Calculated properties

Crystal & Space group & Case & Functional & Remark & net magnetization [μ_B/atom] & measured \\
\hline
FePd$_{3}$Co$_{3}$Al & P$\bar{4}$m2 & - & optB86b-vdW & - & 1.0 & - \\
NbVO$_{4}$ & Cmmm & uniaxial [001] strain of +2.25%, laterally clamped & DFT (PBEsol) & - & 0.3 & - \\
WCoNi$_{2}$ & Pmmm & - & rev-vdW-DF2 & not the ground state & 0.0 & - \\
Mn$_{2}$S$_{3}$ & R$\bar{3}$c & - & DFT (PBEsol) & not the ground state & 0.8 & - \\
MnPtNi$_{6}$ & P4/mmm & - & PW91 & - & 0.8 & - \\
Ag2CoGe2O6 & Fdd2 & - & DFT (r2SCAN) & - & 0.3 & - \\
MnFePtNi & Pmmm & (010)-plane biaxial strain: +2.4% & DFT (PBE) & - & 1.8 & - \\
AgCrO$_{2}$ & C2/m & - & optB86b-vdW & - & 0.0 & - \\
HfMoZr2Te8 & - & sheet & AM05 & - & 0.1 & - \\
MnGeO$_{4}$ & Cmmm & (001)-plane biaxial strain: +2% & DFT (PBE) & - & 0.0 & - \\
Li$_{2}$Cr$_{2}$CS & P4mm & - & DFT (PBEsol) & - & 0.1 & - \\
cubic Co$_{3}$O$_{4}$ & - & external pressure of 3 GPa & optB88-vdW & - & 0.0 & - \\
Sr₂RuSnO₆ & I4/m, No. 87 & +0.5% uniaxial strain along [001] & DFT (PBEsol) & - & 0.2 & - \\
L21 Co$_{2}$MnGa & - & uniaxial strain ∥ [110]: +4.5% & DFT (r2SCAN) & - & 1.1 & unstrained Co2MnGa (cubic Heusler, Fm-3m): saturation moment per atom 1 μB \\
KCdMnF$_{6}$ & Imma & - & PBE+U & - & 0.0 & - \\
Fe6CoPt & P4/mmm & +1% biaxial strain in the (001) plane & DFT (PBEsol) & - & 2.3 & - \\